Computed values

formula; space group; case; functional; result
AlWTi; #42; uniaxial strain ε = -2.4% along [010]; PET-MAD-S 1.6 (machine-learned potential); "E(ε) − E(0) 6.784 meV/atom; σ_uniaxial (tensile > 0) -5.634 GPa"
Ag5Cl4Br; #12; +3% (001) biaxial strain, out-of-plane dimension fixed; MACE-MPA-0 (machine-learned potential); "E(ε) − E(0) 9.836 meV/atom; mean in-plane stress (negative in compression) 2.067 GPa"